Calculations on YIrO₄ (001) (P2₁/c, monoclinic) (7.2 Å thick) with HSE yield a calculated lowest direct bandgap of 0.771 eV.
With r²SCAN, we obtain for K2CaSn2S4 (C2/m) a calculated lowest direct bandgap of 1.440 eV.
With HISS, we obtain for Pb₃Sn₂Se₄Te (R3m, rhombohedral) a calculated lowest direct bandgap of 0.585 eV.
Calculations on Cu₂GeSe₃ (100) (Cmc2₁, orthorhombic) (5.8 Å thick) with GGA-PBEsol yield a calculated lowest direct bandgap of 0.875 eV. Experiment gives bulk Cu2GeSe3 (Imm2) a band gap of 0.8 eV.
Calculations on the (010) surface of Pb6Se5 (C2/m) (6.3 Å film) with HISS yield a calculated lowest direct bandgap of 0.247 eV.
With GW (G0W0 from r2SCAN), we obtain for Re₂SSe₂Te (P1̄, triclinic) a calculated lowest direct bandgap of 1.627 eV.
With r²SCAN, we obtain for the (11-20) surface of NaN3 (R-3m) (10.9 Å film) a calculated lowest direct bandgap of 4.473 eV.
Calculations on Cd₅ZnTe₆ (101̄0) (P31m, trigonal) (13.6 Å thick) with GGA-PBEsol yield a calculated lowest direct bandgap of 1.397 eV.
Calculations on Cu₂ZnSiS₃Te (Cm, monoclinic) with LDA yield a calculated lowest direct bandgap of 0.944 eV.
Calculations on a 2D slab of NbSe₂Cl₂ (P1̄, triclinic) (1 monolayer) with HSE06+D3 yield a calculated lowest direct bandgap of 2.169 eV.
Calculations on W₂Mo₃S₂Se₈ (Cm, monoclinic) with HSE12s (remark: doubtful: the k-points may have missed a band edge, or a crossing of bands) yield a calculated lowest direct bandgap of 1.971 eV.
With mTASK, we obtain for MgHg₂SSe₂ (110) (Cmc2₁, orthorhombic) (12.6 Å thick) a calculated lowest direct bandgap of 2.143 eV.